DFT results

Within GGA-PBEsol, Zr4CuAg [P4/mmm] (on the lattice of Zr4AuAg) is found to have a resistivity times mean free path, ρλ (along c) of 25.86 10⁻¹⁶ Ω m². Within r²SCAN, MgPt₂In [P4/mmm] is found to have a resistivity times mean free path, ρλ (along c) of 7.581 10⁻¹⁶ Ω m². Within r²SCAN, SrCa₂Si [P4/mmm] is found to have a resistivity times mean free path, ρλ (along c) of 16.42 10⁻¹⁶ Ω m². WNbMo₃ [R3m] was studied in r²SCAN, where its resistivity times mean free path, ρλ (along c) equals 7.681 10⁻¹⁶ Ω m².